Computed values

Compound; Symmetry; Functional; Crystal density [g/cc]; E_hull (compound itself excluded from the hull) [meV/atom]; Cohesive energy per atom [eV per atom]
Cd₂Na₆S₅; Imm2; DFT-r2SCAN; 2.68; 38; 2.91